compound & space group & system & theory & remark & result \\
\hline
barium gold phosphide Ba$_2$AuP & R3m & - & DFT (PBEsol) & - & energy of formation -0.80 eV/atom \\
CaHgO2 & R-3m & - & MS2 & - & calculated smallest direct gap 3.105 eV \\
BiSBr & P-1 & - & AFQMC & - & cohesive energy 2.953 eV/atom \\
magnesium tin antimonide MgSn$_2$Sb$_2$ & Cmc2$_1$ & - & MACE-MPA-0 (machine-learned potential) & - & energy of formation -0.05 eV/atom \\
cesium rubidium palladium fluoride CsRbPdF$_4$ & Pmmm & - & HSE06 hybrid DFT & - & calculated smallest direct gap 4.074 eV \\
ordered Rb$_{0.5}$Na$_{0.5}$GaSi & P4mm & - & HSE06 hybrid DFT & doubtful: it includes the strain energy of another functional's geometry & energy of formation 0.00 eV/atom \\
Cs1 Sb1 Se2 & R3m & - & HSE06 hybrid DFT & - & calculated band gap 1.00 eV \\
ordered Fe$_3$Al$_{0.5}$Ga$_{0.5}$Ge$_2$ & Immm & - & DFT-LDA & - & density of states within about 0.4 eV of the Fermi level 0.725 states/eV per atom; spin polarisation near the Fermi level -52.60 %; largest spin moment on one atom 1.532 μB \\
scandium gallium oxide Sc$_3$GaO & P6$_3$/mmc & - & DFT (PBEsol) & without LO-TO splitting & top optical phonon 609 cm-1 \\
barium copper selenide BaCu$_2$Se$_2$ & I4/mmm & - & WC & - & energy of formation -0.89 eV/atom \\
Ag1 Ge1 Hg1 Na1 S1 Se3 & P1 & - & HSE06 hybrid DFT & doubtful: the cell and its end members may not have kept one structure & energy of mixing from Ag2HgGeSSe3 and Na2HgGeSSe3 in the Cm structure 1.737 meV/atom \\
C4 Hf1 Mo1 Si2 & P3m1 & - & MS-PBEl & - & density of states within about 0.2 eV of the Fermi level 0.381 states/eV per atom \\
Pd$_5$Ag$_3$ intermetallic & Cmmm & ε_[010] = +0.8%, uniaxial & DFT (PBEsol) & - & lowest optical phonon at the zone centre (negative if imaginary) 93.26 cm⁻¹ \\
ordered MgHf$_{0.5}$Zr$_{1.5}$In$_3$ & I4mm & at a pressure of 1.5 GPa & HSE06 hybrid DFT & - & volume 21.6 Å³/atom \\
ordered Hf$_{0.5}$Ti$_{0.5}$SeTe & P2/m & - & rVV10 & - & lattice constant a 6.545 Å; lattice constant b 3.774 Å; lattice constant c 6.595 Å; density 6.527 g/cm³; mean distance to the nearest neighbour 2.700 Å; β of the conventional cell 92.85 ° \\
copper zinc iodide Cu$_2$ZnI$_4$ & I$\bar{4}$2m & ε_[100] = -1%, uniaxial & PET-MAD-S 1.6 (machine-learned potential) & - & volume 30.9 Å³/atom \\
HgHCl & P1 & - & r2SCAN+D3(BJ) & - & lowest optical phonon at the zone centre (negative if imaginary) 13.72 cm⁻¹; mean electronic relative permittivity 3.651; long-wavelength refractive index (mean over directions) 1.911 \\
Au$_4$Mg$_3$In$_5$ intermetallic & P$\bar{4}$3m & - & PET-OMat-S (machine-learned potential) & - & bulk modulus 62 GPa \\
Ba2 F1 H1 I2 & P$\bar{4}$m2 & - & optPBE-vdW & - & calculated band gap 3.71 eV \\
F2 O6 P2 Ti1 & P$\bar{3}$ & - & HSE06+D3 & - & calculated smallest direct gap 4.668 eV \\
ordered Cd$_{0.2}$Zn$_{0.8}$S$_{0.8}$Se$_{0.2}$ & I$\bar{4}$m2 & - & DFT (PBEsol) & - & hole mass (harmonic mean over directions) 0.322 m_e; shear modulus (Hill average) 28.82 GPa; Young's modulus (Hill average) 76.30 GPa; elastic constant C11 118.5 GPa; elastic constant C12 36.11 GPa \\
NiAu$_3$ intermetallic & P6$_3$/mmc & - & EAM (force field) & - & volume 15.6 Å³/atom \\
gallium aluminum phosphide Ga$_5$AlP$_6$ & P3m1 & - & DD-r2SCANH & - & calculated band gap 2.30 eV \\
iron platinum rhodium germanide FePtRhGe & F$\bar{4}$3m & - & DFT (PBEsol) & - & density 12.87 g/cm³; mean distance to the nearest neighbour 2.614 Å; lattice constant a 6.037 Å; mean distance from the Pt site to its 8 nearest neighbours 2.614 Å \\
Cu3Au-type TiIr$_3$ & - & ε$_{biax}$ = +1% in the (001) plane & TPSS & - & density of states within about 0.2 eV of the Fermi level 0.667 states/eV per atom; mean Fermi velocity 4.774 10⁵ m/s \\
Ge1 Pb3 S4 & Amm2 & - & r2SCAN meta-GGA & without LO-TO splitting & top optical phonon 311 cm-1 \\
NaAg2InCl6 & R3 & -4.5% biaxial strain in the (0001) plane & DFT (PBEsol) & - & lowest optical phonon at the zone centre (negative if imaginary) 42.54 cm⁻¹; mean electronic relative permittivity 3.953; long-wavelength refractive index (mean over directions) 1.988 \\
Hg1 Se1 Te2 Zn2 & Imm2 & - & DFT (PBEsol) & - & calculated smallest direct gap 0.200 eV \\
BaLiSn intermetallic & P6$_3$/mmc & - & vdW-DF-C09 & - & volume 31.3 Å³/atom \\
Cu2AlGaSTe3 & P1 & - & DFT (PBEsol) & - & longitudinal speed of sound in a polycrystal 4.292 km/s; transverse speed of sound in a polycrystal 2.267 km/s; elastic Debye temperature 260.1 K \\
gallium aluminum phosphide Ga$_2$AlP$_3$ & I$\bar{4}$m2 & - & r2SCAN meta-GGA & - & volume 20.3 Å³/atom \\
Rb$_2$In$_2$PbSn intermetallic & P4mm & - & BLYP & doubtful & density of states within about 0.4 eV of the Fermi level 0.418 states/eV per atom \\